crystal; case; functional; r_min(Zn–N_amine) [Å]; longest bond length from Zn to the ligand's amine N [Å]; r_min(Zn–O_water) [Å]; maximum Zn–O distance to coordinated water [Å]
aqueous [Zn(C6H18N4)(H2O)2]²⁺; "distorted octahedral, singlet, ligand bound by 4 amine N; ligand, in any protonation state: triethylenetetramine"; B3LYP-D4/C-PCM with no outer waters; 2.122; 2.177; 2.252; 2.352